Task: estimate the PBEsol result for a neutral vacancy on the magnesium sublattice (VMg) (4-fold site) in B1 Mg3 N3 [P4/mmm] (supercell size: 56 atoms, reference: pure elements).
Answer: defect formation energy 4.6 eV

Task: estimate the r2SCAN result for a neutral vacancy on the tellurium sublattice (VTe) in a sheet of Ge1 Te1 (36-atom supercell, Ge-rich conditions).
Answer: defect formation energy 2.0 eV

Q: What does LDA give for a neutral silicon antisite on the palladium site (SiPd) in Co1 Pd1 Si1 [P4/nmm] (supercell size: 24 atoms, reference: pure elements) (remark: doubtful: it includes the strain energy of another functional's geometry)?
A: The defect formation energy is 0.9 eV.

Task: estimate the r2SCAN result for a neutral P vacancy in a sheet of AuPS2 (32-atom cell, from the pure elements).
Answer: defect formation energy 1.0 eV

Q: What does r²SCAN+rVV10 give for a neutral bismuth antisite on the antimony site (BiSb) in Ag4 Bi1 Sb1 [F-43m] (supercell size: 48 atoms, reference: pure elements) (remark: doubtful)?
A: The defect formation energy is -0.3 eV.

Q: What does HSE06 give for a neutral vacancy on the hydrogen sublattice (VH) in Ba2 H1 N1 [R3m] (supercell size: 28 atoms, reference: pure elements) (remark: doubtful: it includes the strain energy of another functional's geometry)?
A: The defect formation energy is 1.0 eV.

Task: estimate the r2SCAN result for a neutral Mg vacancy (next to 1 Bi, 1 In and 10 Mg) in Mg14InBi [P-6m2] (48-atom cell, from the pure elements).
Answer: defect formation energy 0.5 eV

Task: estimate the BEEF-vdW result for a neutral vacancy on the silver sublattice (VAg) (12-fold site) in Ag4 Hf1 Mg5 [P4/mmm] (supercell size: 40 atoms, reference: pure elements) (remark: doubtful: it includes the strain energy of another functional's geometry).
Answer: defect formation energy 0.9 eV